* Nb-V-Cr-Au compound NbV4CrAu2 (No. 115), (111) surface: r²SCAN vacuum work function 4.04 eV
* WFe3C (tungsten iron carbide) (No. 123), (110) surface: r²SCAN vacuum work function 4.78 eV
* TiMnCo4Ge2 (R-3m), (11-20) surface: r²SCAN vacuum work function 4.46 eV
* LaCoSi2 (lanthanum cobalt silicide) (No. 63), (150) surface: r²SCAN vacuum work function 3.60 eV
* CuAlW2N4 (copper aluminum tungsten nitride) (No. 58), (010) surface: r²SCAN vacuum work function 4.05 eV
* VCrGaN (vanadium chromium gallium nitride) (No. 62), (011) surface: r²SCAN vacuum work function 4.16 eV
* Ti2VGa (Cmcm), (001) surface: r²SCAN vacuum work function 4.44 eV
* Mn-Al compound Mn3Al (No. 194), (10-12) surface: r²SCAN vacuum work function 4.01 eV
* Zr-Mn-Pd compound ZrMnPd6 (No. 123), (112) surface: r²SCAN vacuum work function 4.59 eV
* Ca3Pm3TlGeN2 (R-3m), (10-14) surface: r²SCAN+rVV10 vacuum work function 2.32 eV
* Ta-V-Pt compound TaVPt6 (No. 123), (111) surface: r²SCAN vacuum work function 4.89 eV
* HfTi2Ni9 (P63/mmc), (0001) surface, no spin: r²SCAN vacuum work function 5.11 eV
* Fe4Co4C (iron cobalt carbide) (No. 139), (103) surface: r²SCAN vacuum work function 4.42 eV
* SRO(100) (No. 62): r²SCAN vacuum work function 4.37 eV; vs experimental value: SrRuO3 (perovskite, Pnma): work function = 5.2 eV
* TaNb8Ge (tantalum niobium germanide) (No. 166), (0001) surface: r²SCAN vacuum work function 4.31 eV
* Ta3CoB3 (tantalum cobalt boride) (No. 63), (130) surface: r²SCAN vacuum work function 4.57 eV